Simulation summary

monoclinic hafnium dioxide [P2₁/c], interstitial oxygen, charge -2, atom: Hf with 8 O at 2.05 to 2.36 Å, 2.1 Å from the defect
functional: DFT-r2SCAN
QTAIM atomic charge of Hf in the ground state: 2.62 e
shift in the QTAIM atomic charge of Hf from its value in the defect-free crystal: -0.03 e

Si(111), with one Cl on each top Si atom, after adsorbing 5.2 Cl per nm², removal of one surface atom as SiCl4(g), 1.15 nm² cell
functional: r²SCAN+rVV10
remark: not checked against measurements; a rebuilt layer, which a real surface needn't reach; an upper bound
lowest removal energy found among the sites, with any ligands supplied by the surface: 2.97 eV

*SiH₃CH₃ → *CH₃ + *SiH₃ on the Si-terminated (101̄2) facet of NbSi₂
functional: rev-vdW-DF2
remark: this method missed its lab check
activation energy from the adsorbed reactant: 1.22 eV
apparent activation barrier, referenced to the gas-phase reactant: 0.37 eV

bare amorphous InGaZnO4, C atom (in C2H3O2; bonded to 2 O and C) of reacted acetic acid (split into C2H3O2 (on In and Zn) and H (on O)), coverage 0.86 per nm²
functional: r²SCAN+rVV10
remark: one small patch, and a learned potential made the glass; other products may be lower
d_min(C–O): 1.26 Å
longest C–O bond length: 1.28 Å
d(C–C): 1.50 Å
Δz above the uppermost heavy atom of the adsorbate-free surface: 0.5 Å

removal of the CF₃C(O)CC(CF₃)O ligand from adsorbed Ru(CF₃C(O)CC(CF₃)O) on Ru(0001) to form Ru* + CF₃C(O)CC(CF₃)O*
functional: rev-vdW-DF2
remark: the saddle has no imaginary mode on a rigid slab
ruthenium-oxygen distance in the activated complex (bond being broken): 2.84 Å
net charge on the adsorbate at the saddle point (Bader partitioning): -1.22 e
E_ZPE(TS) − E_ZPE(IS): 0.01 eV

clean Si(001)-2×1, strained by −3.0% in its plane, reaction 2 Bi (top layer) → Bi2(g) + a dimer vacancy (desorption of a group V dimer) at the two atoms of one dimer (bare Bi and bare Bi), 2.22 nm² cell
functional: rev-vdW-DF2//r²SCAN+rVV10
remark: not checked against measurements; its electronic state is in doubt
reaction energy to the separated products: 4.39 eV

reaction Ir(EtCp)(cod)(g) + 67/4 O2(g) → Ir(s) + 15 CO2(g) + 7 H2(g) + 7/2 H2O(g), cod: 1,5-cyclooctadiene
functional: ωB97M-V with measured sublimation enthalpies
remark: this method missed its lab check
enthalpy change of the reaction at 298 K: -69.67 eV

bare Cu(111) surface, reaction HexSH → C6H13S* + H* (by S-H scission; HexSH = hexanethiol), 0.88 nm² periodic slab model
functional: rev-vdW-DF2//r²SCAN+rVV10
remark: not checked against measurements
reaction energy with the products still adsorbed and the surface annealed, referenced to the separated reactants: -1.62 eV